Computed values

According to PET-MAD-S 1.6 (machine-learned potential), MgAg<sub>2</sub> (Immm) (uniaxially strained by -2.25% along [001]) has a strain-induced change in total energy of 1.450 meV per atom and a uniaxial tensile stress (negative in compression) of -1.221 GPa.
At the PBEsol level, ZrCr3N4 (Cmmm) (remark: not the ground state) shows a largest single-site spin moment (m<sub>max</sub>) of 2.693 μ_B.